Pr₅As₂O₁₀Cl [C2/m, #12] by DFT-r2SCAN => Fröhlich coupling constant α for electrons 3.46, polaron binding energy for electrons 148 meV, polaronic electron mass 1.7 m0, Fröhlich coupling constant α for holes 7.60, average longitudinal optical (LO) phonon energy 41 meV
corundum-type Mg₄Nb₂O₉, free holes by HSE06 with spin–orbit coupling => Seebeck coefficient (1e+18 cm⁻³ doping, 300 K) 679 μV K⁻¹, Seebeck coefficient (1e+19 cm⁻³ doping, 300 K) 482 μV K⁻¹, Seebeck coefficient (1e+20 cm⁻³ doping, 300 K) 296 μV K⁻¹, Seebeck coefficient (1e+21 cm⁻³ doping, 300 K) 145 μV K⁻¹